| compound | space group | functional | net moment [μB/atom] |
|---|---|---|---|
| Hf2GeN4 | Pbam | r2SCAN | 0.0 |